[r²SCAN+rVV10] amorphous Ti69Nb19Bi12 oxide (remark: a learned potential made the glass; this method failed its lab check; its conductivities tend to be low): Allen-Feldman thermal conductivity at 100 K = 0.446 W m⁻¹ K⁻¹, Allen-Feldman thermal conductivity at 150 K = 0.654 W m⁻¹ K⁻¹, Allen-Feldman thermal conductivity at 200 K = 0.807 W m⁻¹ K⁻¹, Allen-Feldman thermal conductivity at 250 K = 0.917 W m⁻¹ K⁻¹, Allen-Feldman thermal conductivity at 400 K = 1.10 W m⁻¹ K⁻¹, Allen-Feldman thermal conductivity at 500 K = 1.15 W m⁻¹ K⁻¹
[r²SCAN+rVV10] amorphous C90Si10 at 2.062 g/cm³ (remark: a learned potential made the glass; this method failed its lab check; its conductivities tend to be low): Allen-Feldman thermal conductivity at 100 K = 0.434 W m⁻¹ K⁻¹, Allen-Feldman thermal conductivity at 150 K = 0.733 W m⁻¹ K⁻¹, Allen-Feldman thermal conductivity at 200 K = 1.00 W m⁻¹ K⁻¹, Allen-Feldman thermal conductivity at 250 K = 1.23 W m⁻¹ K⁻¹, Allen-Feldman thermal conductivity at 400 K = 1.68 W m⁻¹ K⁻¹, Allen-Feldman thermal conductivity at 500 K = 1.86 W m⁻¹ K⁻¹
[r²SCAN+rVV10] amorphous Ge28Sn6Te45Se21 (remark: a learned potential made the glass; this method failed its lab check; its conductivities tend to be low): Allen-Feldman thermal conductivity at 600 K = 0.140 W m⁻¹ K⁻¹
[r²SCAN+rVV10] Ga19Ge38Se43 glass (remark: a learned potential made the glass; this method failed its lab check; its conductivities tend to be low): Allen-Feldman thermal conductivity at 600 K = 0.243 W m⁻¹ K⁻¹
[r²SCAN+rVV10] Zr0.61Al0.39O0.829N0.651 glass (remark: a learned potential made the glass; this method failed its lab check; its conductivities tend to be low): Allen-Feldman thermal conductivity at 100 K = 0.456 W m⁻¹ K⁻¹, Allen-Feldman thermal conductivity at 150 K = 0.657 W m⁻¹ K⁻¹, Allen-Feldman thermal conductivity at 200 K = 0.807 W m⁻¹ K⁻¹, Allen-Feldman thermal conductivity at 250 K = 0.916 W m⁻¹ K⁻¹, Allen-Feldman thermal conductivity at 400 K = 1.10 W m⁻¹ K⁻¹, Allen-Feldman thermal conductivity at 500 K = 1.15 W m⁻¹ K⁻¹
[r²SCAN+rVV10] (SnO2)0.74(Ga2O3)0.156(ZnO)0.104 glass (remark: a learned potential made the glass; this method failed its lab check; its conductivities tend to be low): Allen-Feldman thermal conductivity at 600 K = 0.961 W m⁻¹ K⁻¹
[r²SCAN+rVV10] amorphous Ge29Sb20Se51 (remark: a learned potential made the glass; this method failed its lab check; its conductivities tend to be low): Allen-Feldman thermal conductivity at 100 K = 0.148 W m⁻¹ K⁻¹, Allen-Feldman thermal conductivity at 150 K = 0.157 W m⁻¹ K⁻¹, Allen-Feldman thermal conductivity at 200 K = 0.161 W m⁻¹ K⁻¹, Allen-Feldman thermal conductivity at 250 K = 0.162 W m⁻¹ K⁻¹, Allen-Feldman thermal conductivity at 400 K = 0.165 W m⁻¹ K⁻¹, Allen-Feldman thermal conductivity at 500 K = 0.165 W m⁻¹ K⁻¹
[r²SCAN+rVV10] an amorphous solid of 50.0% Se, 50.0% Te by atoms (remark: a learned potential made the glass; this method failed its lab check; its conductivities tend to be low): Allen-Feldman thermal conductivity at 100 K = 0.135 W m⁻¹ K⁻¹, Allen-Feldman thermal conductivity at 150 K = 0.139 W m⁻¹ K⁻¹, Allen-Feldman thermal conductivity at 200 K = 0.141 W m⁻¹ K⁻¹, Allen-Feldman thermal conductivity at 250 K = 0.142 W m⁻¹ K⁻¹, Allen-Feldman thermal conductivity at 400 K = 0.143 W m⁻¹ K⁻¹, Allen-Feldman thermal conductivity at 500 K = 0.143 W m⁻¹ K⁻¹
[r²SCAN+rVV10] amorphous Sb24Te44Se32 (remark: a learned potential made the glass; this method failed its lab check; its conductivities tend to be low): Allen-Feldman thermal conductivity at 100 K = 0.142 W m⁻¹ K⁻¹, Allen-Feldman thermal conductivity at 150 K = 0.148 W m⁻¹ K⁻¹, Allen-Feldman thermal conductivity at 200 K = 0.151 W m⁻¹ K⁻¹, Allen-Feldman thermal conductivity at 250 K = 0.152 W m⁻¹ K⁻¹, Allen-Feldman thermal conductivity at 400 K = 0.153 W m⁻¹ K⁻¹, Allen-Feldman thermal conductivity at 500 K = 0.154 W m⁻¹ K⁻¹
[r²SCAN+rVV10] (Ta2O5)0.63(Al2O3)0.24(La2O3)0.13 glass (remark: a learned potential made the glass; this method failed its lab check; its conductivities tend to be low): Allen-Feldman thermal conductivity at 600 K = 0.818 W m⁻¹ K⁻¹
[r²SCAN+rVV10] (ZnO)0.54(GeO2)0.3(SnO2)0.16 glass (remark: a learned potential made the glass; this method failed its lab check; its conductivities tend to be low): Allen-Feldman thermal conductivity at 100 K = 0.432 W m⁻¹ K⁻¹, Allen-Feldman thermal conductivity at 150 K = 0.556 W m⁻¹ K⁻¹, Allen-Feldman thermal conductivity at 200 K = 0.637 W m⁻¹ K⁻¹, Allen-Feldman thermal conductivity at 250 K = 0.692 W m⁻¹ K⁻¹, Allen-Feldman thermal conductivity at 400 K = 0.777 W m⁻¹ K⁻¹, Allen-Feldman thermal conductivity at 500 K = 0.804 W m⁻¹ K⁻¹
[r²SCAN+rVV10] amorphous Si79Al21 oxynitride with 60% N (remark: a learned potential made the glass; this method failed its lab check; its conductivities tend to be low): Allen-Feldman thermal conductivity at 100 K = 0.480 W m⁻¹ K⁻¹, Allen-Feldman thermal conductivity at 150 K = 0.765 W m⁻¹ K⁻¹, Allen-Feldman thermal conductivity at 200 K = 0.983 W m⁻¹ K⁻¹, Allen-Feldman thermal conductivity at 250 K = 1.15 W m⁻¹ K⁻¹, Allen-Feldman thermal conductivity at 400 K = 1.44 W m⁻¹ K⁻¹, Allen-Feldman thermal conductivity at 500 K = 1.54 W m⁻¹ K⁻¹